Computed values

formula  symmetry  method  mean imaginary dielectric constant ε₂ due to interband transitions at wavelengths of 800 to 2500 nm
Sr2Pd2As  C2/m  r2SCAN+rVV10  22